DFT results

Ba3O (space group No. 67), (1 1 0) face, film thickness 9.0 Å by SevenNet-0 (machine-learned potential) → surface energy γ 0.15 J/m²
ZrV2B2 (space group I4/mmm), (100) surface, 8.5 Å film by mBEEF (remark: doubtful: it includes the strain energy of another functional's geometry) → surface energy γ 3.09 J/m²
TiHf2Ge2 (space group No. 127), (1 0 1) face, film thickness 9.8 Å by HSE (remark: doubtful: it includes the strain energy of another functional's geometry) → surface energy γ 2.28 J/m²
CaSn2Te3 (space group P-3m1), (10-10) surface, 15.4 Å film by GGA-PBEsol → surface energy γ 0.45 J/m²
Pt4Ru5 (space group No. 139), (1 0 0) face, film thickness 8.1 Å by HSE (remark: doubtful: it includes the strain energy of another functional's geometry) → surface energy γ 2.86 J/m²
Sn3In8 (space group No. 12), (1 1 0) face, film thickness 13.0 Å by HISS (remark: doubtful: it includes the strain energy of another functional's geometry) → surface energy γ 0.42 J/m²
Al3PtRu2 (space group No. 123), (1 0 1) face, film thickness 5.7 Å by r²SCAN → surface energy γ 2.58 J/m²
AlInCr4C2 (space group No. 187), (11-20) face, film thickness 5.7 Å by MACE-MPA-0 (machine-learned potential) → surface energy γ 2.06 J/m²
CaYTeSe (space group R3m), (11-20) surface, 4.2 Å film by PET-OMAD-S (machine-learned potential) → surface energy γ 0.70 J/m²
ordered Rb0.8K0.2I (space group No. 139), (1 0 0) face, film thickness 10.2 Å by DFT-LDA (remark: doubtful: it includes the strain energy of another functional's geometry) → surface energy γ 0.22 J/m²
MoTa4 (space group No. 87), (1 0 0) face, film thickness 18.2 Å by OFR2 (remark: doubtful: it includes the strain energy of another functional's geometry) → surface energy γ 2.98 J/m²
RbKZn2P2 (space group P-3m1), (11-20) surface, 10.1 Å film by HSE → surface energy γ 0.48 J/m²
SnV4C2Se (space group No. 187), (11-20) face, film thickness 6.2 Å by SevenNet-l3i5 (machine-learned potential) → surface energy γ 1.75 J/m²
In4Cu2Au (space group No. 12), (1 0 0) face, film thickness 10.7 Å by DFT-LDA → surface energy γ 1.25 J/m²
BaRuIrGe2 (space group I-4m2), (100) surface, 17.1 Å film by BLYP (remark: doubtful: it includes the strain energy of another functional's geometry) → surface energy γ 0.94 J/m²
AlCu8 (space group No. 139), (1 1 0) face, film thickness 10.8 Å by HSE (remark: doubtful: it includes the strain energy of another functional's geometry) → surface energy γ 1.47 J/m²
Ca2SiO4 (space group No. 15), (0 0 1) face, film thickness 8.9 Å by HSE → surface energy γ 0.71 J/m²
SnPb4S5 (space group No. 12), (0 1 0) face, film thickness 8.3 Å by r2SCAN+rVV10 → surface energy γ 0.39 J/m²
Al2InAs2Sb (space group No. 119), (1 0 0) face, film thickness 4.2 Å by GGA-PBEsol → surface energy γ 0.55 J/m²
Ni4Rh5 (space group No. 139), (0 0 1) face, film thickness 7.3 Å by HSE (remark: doubtful: it includes the strain energy of another functional's geometry) → surface energy γ 1.99 J/m²
MoCs2O2S2 (space group No. 15), (0 0 1) face, film thickness 8.7 Å by optB86b-vdW+U (remark: doubtful: it includes the strain energy of another functional's geometry) → surface energy γ 0.23 J/m²
BiSnCu2 (space group No. 164), (10-10) face, film thickness 11.0 Å by GGA-PBEsol → surface energy γ 0.71 J/m²
NbZrO4 (space group No. 109), (1 1 0) face, film thickness 9.6 Å by MS1 (remark: doubtful: it includes the strain energy of another functional's geometry) → surface energy γ 0.82 J/m²
RhCrAs (space group No. 189), (10-10) face, film thickness 5.5 Å by GGA-PBEsol (remark: not the ground state) → surface energy γ 1.66 J/m²